{"formula": "Ca5Al5Sn", "sg": "P-6m2", "xc": "r2SCAN", "average volume per atom [Å3/atom]": 25.2}
{"formula": "TaMo7", "sg": "Immm", "xc": "Ziman's formula (on r2SCAN's electron-phonon coupling, with PBEsol's spin-orbit correction)", "phonon-limited TCR at 300 K (r2SCAN, including any SOC correction) [% per K]": 0.381}
{"formula": "Cd₅OS₄", "sg": "I4̄m2", "xc": "r2SCAN+rVV10", "modulus of elasticity in shear [GPa]": 15, "E-modulus [GPa]": 42}
{"formula": "KSrNb₂O₆", "sg": "P4/mmm", "xc": "r2SCAN", "average volume per atom [Å3/atom]": 12.9}
{"formula": "Tl2O3", "sg": "R-3c", "xc": "Boltzmann equation in r2SCAN", "remark": "without scattering by electrons", "ratio of maximum to minimum directional lattice thermal conductivity at 300 K from the Boltzmann transport equation with the r2SCAN functional": 1.16, "lowest directional κ_L at 300 K (r2SCAN, phonon BTE) [W/m·K]": 6.08, "avg. lattice thermal conductivity (LTC) at 300 K with the r2SCAN meta-GGA [W/m·K]": 6.71}
{"formula": "BaTi₂O₅", "sg": "Pnma", "xc": "a fit to the RPA's screening (on r2SCAN's bands)", "screening parameter μ [Å⁻¹]": 1.38}
{"formula": "Tl2TiO3", "sg": "Pnma", "xc": "the Wannier-Mott model (on r2SCAN's masses and permittivity)", "remark": "by the Wannier-Mott model", "calculated exciton binding energy included in the optical gap [eV]": 0.25}
{"formula": "Sr₄Pd₅Zn₃", "sg": "Pm", "xc": "r2SCAN, with independent particles", "k (film, λ = 248 nm)": 1.64, "refractive index n of the film at 248 nm": 1.01}
{"formula": "RbNaSnTe5", "sg": "I4/mcm", "xc": "r2SCAN+rVV10", "average volume per atom [Å3/atom]": 33.4}
{"formula": "Nb₂AuAl₃", "sg": "P6₃/mmc", "xc": "r2SCAN, for the best-conducting or the mean polarisation", "remark": "above a zero of ε1 at 0.44 eV that is too damped to count", "lowest plasmon energy for the most conductive or the average polarisation [eV]": 19.03}
{"formula": "Nd3AgGeSe7", "sg": "P63", "xc": "r2SCAN", "remark": "4f levels left out", "calculated electronic band gap [eV]": 1.75}
{"formula": "fluorite ThO₂", "xc": "r2SCAN+rVV10", "volumetric mass density [g/cm^3]": 10.05, "energy relative to competing phases [meV per atom]": -372, "cohesive energy [eV atom⁻¹]": 8.27, "lab value": "density 9.87 g/cm³ (CaF2 type), cohesive energy 8.022 eV per atom (heats of formation)"}
{"formula": "ecandrewsite (ZnTiO₃)", "xc": "the Bethe-Salpeter equation for an X-ray absorption spectrum (on r2SCAN's bands)", "BSE absorption cross-section at the first O K-edge peak [Mb]": 1.47}
{"formula": "Sc₃TaN₄", "sg": "Cmmm", "xc": "G0W0 from r2SCAN", "inelastic lifetime τ of 2 eV electrons in the G0W0 approximation [fs]": 5.9, "electron IMFP at 2 eV (G0W0) [nm]": 3.6, "electron IMFP at 5 eV (G0W0) [nm]": 1.0, "G0W0 hole lifetime at 2 eV [fs]": 5.1, "hole λ_inel (2 eV, G₀W₀) [nm]": 3.5}
{"formula": "LiNiNbO₄", "sg": "P4₁22", "case": "temperature: 300", "xc": "Boltzmann equation in r2SCAN+U", "r2SCAN+U BTE mode-averaged phonon linewidth normalized by frequency at 300 K [%]": 2.57, "wave-like tunneling fraction of the lattice thermal conductivity at 300 K from the Boltzmann transport equation with r2SCAN+U [%]": 11.31}
{"formula": "AgCd2InS4", "sg": "Pmn21", "xc": "r2SCAN", "magnetic moment [μ_B/atom]": 0.00}